Q: What does r2SCAN+rVV10 give for BaRuP (P4/nmm, No. 129)?
A: The heat of formation is -1.0 eV per atom.

Q: What does rev-vdW-DF2 give for (NF4)(HF2) (I-4m2, No. 119)?
A: The heat of formation is -0.6 eV per atom.

Task: estimate the r²SCAN result for CaSn2O5 (Cmcm, No. 63).
Answer: heat of formation -2.2 eV per atom

Q: What does r²SCAN give for Sm2ONBr (P3m1, No. 156)?
A: The heat of formation is -2.6 eV per atom.

Q: What does rev-vdW-DF2 give for ScOCl (R-3m, No. 166)?
A: The heat of formation is -3.2 eV per atom.
In experiments on ScOCl (Pmmn), the formation enthalpy is -957.3 kJ/mol, or -3.307 eV/atom (298 K).

Q: What does r2SCAN+U give for Na4WO5 (P-1)?
A: The heat of formation is -2.2 eV per atom.

Task: estimate the r2SCAN+rVV10 result for KZnAuCl4 (C2, No. 5).
Answer: heat of formation -1.3 eV per atom

Q: What does vdW-DF3-opt2 give for Tl3NbMo2S6 (P-62m, No. 189)?
A: The heat of formation is -0.8 eV per atom.

Q: What does r²SCAN give for RbBa2YS4 (R-3m, No. 166)?
A: The heat of formation is -2.1 eV per atom.

Task: estimate the HSE06 result for Sr3SnSeS3 (Cm, No. 8).
Answer: heat of formation -1.8 eV per atom

Q: What does r²SCAN give for O1-LiTiS2?
A: The heat of formation is -1.6 eV per atom.

Task: estimate the r2SCAN+D4 result for ZnGeClF3 (Pnma, No. 62).
Answer: heat of formation -2.1 eV per atom